DFT results

MgLaCr5 (Pnma) / PBE / heat of formation: 0.42 eV atom⁻¹
KGdAsP (P212121) / PBE+U / heat of formation: -0.77 eV atom⁻¹
HfVCN (R3m) / PBE / heat of formation: -0.99 eV atom⁻¹
Sc2O2Se (I4/mmm) / PBE / heat of formation: -2.87 eV atom⁻¹
Ga3AlP3Sb (Pmm2) / PET-OMAD-S (machine-learned potential) / heat of formation: -0.31 eV atom⁻¹
Pt3Au (Pm-3m) / PBEsol / heat of formation: 0.06 eV atom⁻¹
TaVO5 (Pmc21) / LDA (remark: doubtful: it includes the strain energy of another functional's geometry) / heat of formation: -2.78 eV atom⁻¹
CoPt2NiGe4 (Pm) / r2SCAN+rVV10 (remark: doubtful: it includes the strain energy of another functional's geometry) / heat of formation: -0.38 eV atom⁻¹
Bi2FeScO6 (P4/mmm) / PBEsol / heat of formation: -1.65 eV atom⁻¹
Sn4As (I4/mmm) / MACE-MPA-0 (machine-learned potential) / heat of formation: 0.08 eV atom⁻¹
TiBiRu2O6 (R3) / vdW-DF-cx (remark: doubtful: it includes the strain energy of another functional's geometry) / heat of formation: -1.53 eV atom⁻¹
ordered ReS1.5Se0.5 (P3m1) / PBE (remark: doubtful: it includes the strain energy of another functional's geometry) / heat of formation: -0.24 eV atom⁻¹
K5AgSe3 (P-62m) / r2SCAN / heat of formation: -1.01 eV atom⁻¹
CoAl (Pmm2), started as Pmm2 / r2SCAN (remark: doubtful: it includes the strain energy of another functional's geometry) / heat of formation: -0.29 eV atom⁻¹ [lab value: CoAl (ξ): formation enthalpy -110 kJ/mol]
ordered Zr0.25Ti0.75Si2 (Amm2) / MS2 (remark: doubtful: it includes the strain energy of another functional's geometry) / heat of formation: -0.45 eV atom⁻¹
Pb2RuNbO6 (I4/m) / r2SCAN (remark: doubtful: it includes the strain energy of another functional's geometry) / heat of formation: -1.77 eV atom⁻¹